Computed values

LDA run on Ag1 Cs1 F6 Pb1 (#149), neutral lithium interstitial (Li_i), 27-site supercell, all Δμ = 0 relative to the elemental phases (remark: doubtful: it includes the strain energy of another functional's geometry) finished: formation enthalpy = -2.8 eV
PBEsol run on Ag1 Au7 Sb2 Sn2 (#12), neutral gold monovacancy (VAu) (12-fold site), calculated in a cell of 24 atoms finished: near-Fermi-level density of states (DOS, window half-width ≈ 0.4 eV) = 0.419 states/eV per atom
PET-OMAD-S+D3(BJ) (machine-learned potential) run on As1 Ca2 N1 Zn1 (#11) finished: bulk modulus B0 = 68 GPa
r2SCAN run on SrNi4O8 (R-3m), Si substituting for Ni (site 1 of 2), 1 in 8 finished: near-Fermi-level density of states (DOS, window half-width ≈ 0.4 eV) = 0.281 states/eV per atom, spin polarisation near the Fermi level = 62.29 %, M_tot per cell = 3.999 μB, largest local magnetic moment (spin contribution) = 1.625 μB
LDA run on Al3 Cu1 Si2 Zr3 (#157), neutral zirconium-on-copper antisite defect (ZrCu), 54-site supercell, all Δμ = 0 relative to the elemental phases (remark: doubtful: it includes the strain energy of another functional's geometry) finished: formation enthalpy = 2.9 eV
HSE06 run on RbI3 (Pnma), (010) surface, 13.1 Å film finished: surface energy σ = 0.0 J/m²
HSE06 run on ordered In0.25Al0.75As (#156) finished: V/N = 24 Å3/atom
PBEsol run on Ta2WO6 (P42/mnm) finished: V/N = 11 Å3/atom
SevenNet-0 (machine-learned potential) run on ordered PbSe0.25Te0.5S0.25 (#65) finished: E_form = -0.5 eV per atom
HSE06 run on La1 Zn4 (#63) finished: near-Fermi-level density of states (DOS, window half-width ≈ 0.2 eV) = 0.443 states/eV per atom
r2SCAN+SOC run on (010)-oriented Al4 Ca2 Cu1 Pd1 surface (#38), 8.3 Å thick layer finished: work function φ = 3.8 eV
PBEsol run on Ba2 Ga4 Pd3 Pt1 (#21), silver dopant on a palladium site (AgPd) (5-fold site), 1 out of 9 finished: lattice parameter a = 6.324 Å, unit-cell parameter b = 6.333 Å, cell length c = 10.36 Å, doped-site bond distance d_avg, averaged over the 5 nearest neighbours = 2.724 Å, per-atom volume change ΔV/V0 = 0.967 %
HSE12 run on Cl3 Mo1 O1 (#14), neutral chlorine monovacancy (VCl) (site 2 of 3), calculated in a cell of 40 atoms finished: computed widest DOS gap near the Fermi level EF = 2.305 eV, computed energy gap between occupied and unoccupied states = 2.305 eV, M_tot per cell = 7 μB, largest local magnetic moment (spin contribution) = 0.763 μB
PET-OMat-S (machine-learned potential) run on Bi1 Pt16 Sb1 (#12) finished: V/N = 16 Å3/atom
HSE06 run on Ba2PbZr3O9 (C2) finished: alloy formation enthalpy from the Amm2 parent compounds PbZrO3 and BaZrO3 = 3.768 meV/atom
AM05 run on B1 Cu1 Se2 (#12) finished: near-Fermi-level density of states (DOS, window half-width ≈ 0.4 eV) = 0.212 states/eV per atom